Calculated properties

Crystal  Symmetry  Case  Method  Remark  Result
HgZnS$_{2}$  Pm  -  HSE03  -  calculated maximum gap around the Fermi energy 1.188 eV; calculated E$_{gap}$ (HOMO-LUMO) 1.188 eV
HfCo$_{2}$Al$_{5}$  I4/mmm  (100) facet, d$_{slab}$ = 7.9 Å  HSE  doubtful: it includes the strain energy of another functional's geometry  E$_{surf}$ 2.32 J/m2
SrCaO$_{4}$  C2/m  -  HSE  -  average volume per atom 13.9 Å^3/atom
Y$_{2}$Sc$_{3}$AlN$_{6}$  C2  Ga replacing Sc (Ga$_\text{Sc}$) (site 2 of 3), substituted fraction x = 1/9  GGA-PBEsol  -  ΔE$_{sub}$ 3.83 eV
Nb$_{4}$MoNi  P4/mmm  -  HSE  -  average volume per atom 16.2 Å^3/atom
CaNiO$_{3}$  R-3c  (11-20) facet, d$_{slab}$ = 5.3 Å  BEEF-vdW  doubtful: it includes the strain energy of another functional's geometry  E$_{surf}$ 0.70 J/m2
TaNb$_{3}$Ru$_{4}$  P4/mmm  -  PET-OMAD-S (machine-learned potential)  -  softest optical mode frequency at q = 0 (negative if unstable) 46.13 cm-1
Hf2CN4  P-3m1  (10-11) surface, 11.3 Å film  rMS-RPBEl  -  ionization potential (IP) 5.40 eV
MgSc$_{4}$Ir$_{2}$Cu  R-3m  neutral Sc vacancy defect (v$_\text{Sc}$) (next to 1 Cu, 4 Ir, 3 Mg and 6 Sc), pure-element reservoirs, 32-atom supercell  r2SCAN+SOC  doubtful: it includes the strain energy of another functional's geometry  E$_{f}$ 1.02 eV
Ti$_{2}$CrTa$_{3}$C$_{6}$  C2/m  neutral Cr-on-Ta antisite defect (Cr$_\text{Ta}$) (site 1 of 2), cell size N$_{atoms}$ = 24  r²SCAN  -  density of states within about 0.4 eV of the Fermi energy 0.250 states/eV per atom; spin polarization near E$_{F}$ 7.12 %; total spin magnetic moment of the cell 6.829 μB; highest spin moment of any atom 2.414 μB
KTmS$_{2}$  R-3m  (11-20) facet, d$_{slab}$ = 6.0 Å  GGA-PBEsol  -  electron work function 4.21 eV
Yb2CN2O2  P-3m1  Si substituting for C, 1 in 4  r²SCAN  -  a-axis lattice constant 3.645 Å; c 8.356 Å; average distance from the dopant site to its 2 nearest neighbors 1.577 Å; ΔV$_{atom}$/V$_{atom}$ 2.555 %